| Crystal | Space group | Case | Method | Remark | Result |
|---|---|---|---|---|---|
| InP (indium monophosphide) | - | substitutional Ru on the In site, at the chemical-potential limit giving the lowest formation energy, Δμ(Ru) = -0.78 eV, Δμ(In) = -0.05 eV (elemental references) | r2SCAN+rVV10 with HSE06 band edges | the defect may not keep this charge in a larger cell; not checked against measurements | formation energy with Fermi level at valence band top (charge -2) 5.89 eV |
| zinc-blende InAs | F-43m | Bi on In's site, in the growth that favours it most, with chemical potentials relative to the elements of 0 eV for Bi and -0.64 eV for In | r2SCAN+rVV10 with HSE06 band edges | a lower state may be missing; not checked against measurements | formation energy with Fermi level at valence band top (charge +2) 0.60 eV; formation energy with Fermi level at valence band top (charge +1) 0.66 eV; formation energy with Fermi level in mid gap 0.87 eV |
| rutile tin(IV) oxide | P4<sub>2</sub>/mnm | K interstitial, dopant-favourable growth limit, μ_K − μ_K(elemental) = -1.5 eV | r2SCAN with HSE06 band edges | a lower state may be missing; not checked against measurements | formation energy with Fermi level at valence band top (charge +1) 3.00 eV; formation energy with Fermi level in mid gap 4.42 eV |
| triclinic ordered Hf<sub>0.5</sub>Zr<sub>0.5</sub>O<sub>2</sub> | P-1 | substitutional Ge on the Zr site, alloy with ordered site occupancies, growth conditions best suited to forming the defect, μ_Ge − μ_Ge(elemental) = -3.38 eV, μ_Zr − μ_Zr(elemental) = -9.04 eV | r2SCAN with HSE06 band edges + a polaron self-interaction correction | not checked against measurements | formation energy with Fermi level at valence band top (charge +1) 0.65 eV |